## V_Ga(H)_3 defect near the interface of an Al2O3 overlayer on GaN(0001), 0.8 Å from the Al2O3/Ga-face GaN(0001) interface (interface 1), on the GaN side
TASK results
remark: one site in one model; shallow levels aren't counted
stable charge across the gap of GaN: 0.00 e